With r2SCAN, we obtain for a neutral P vacancy in BeSnAsP in I212121 (P-rich) an energy of formation of 2.22 eV. With r2SCAN, we obtain for a neutral K vacancy in KHo(CO3)2 in C2/c (K-rich) an energy of formation of 5.43 eV. Calculations on V_Sc^× in monoclinic Ca2BiScO6 in P21/c (in the scandium-rich limit) with r2SCAN yield an energy of formation of 13.80 eV. Calculations on V_Sb^× in zinc-blende InSb (in the antimony-rich limit) with r2SCAN+rVV10 yield an energy of formation of 2.91 eV. With r2SCAN+rVV10, we obtain for a neutral Sn vacancy in SrSn3Sb4 in Pnma (site 4c at 0.46 0.25 0.85, Sn-rich) (remark: ends as Sb on Sn's site beside a vacancy of Sb) an energy of formation of 1.48 eV. With r2SCAN, we obtain for V_Mg^× in dolomite-type MgSn(BO3)2 (in the magnesium-rich limit) an energy of formation of 11.11 eV. With r2SCAN, we obtain for V_Mg^× in cubic ordered Mg0.75Zn0.25S in P-43m (in the magnesium-rich limit) an energy of formation of 6.18 eV. With r2SCAN, we obtain for V_Ga^× in defect chalcopyrite ZnGa2Se4 in I-4 (Ga-rich growth conditions, 2c site at fractional coordinates (0, 0.5, 0.25)) an energy of formation of 3.51 eV. With r2SCAN, we obtain for V_O^× in parsonsite (Pb2UO2(PO4)2) (2i, frac. coords. 0.36 0.36 0.89, μ_O at the O-rich limit) an energy of formation of 3.77 eV. With r2SCAN, we obtain for V_P^× in monoclinic CrP4 in C2/c (Wyckoff position 8f (0.23, 0.27, 0.81), in the P-rich limit) an energy of formation of 1.90 eV. With r2SCAN+rVV10, we obtain for a neutral Ag vacancy in AgNbO(SeO3)2 in Cmcm (Ag-rich) an energy of formation of 1.11 eV. Calculations on V_Ca^× in rhombohedral CaIrF6 in R-3 (in the calcium-rich limit) with r2SCAN yield an energy of formation of 9.66 eV.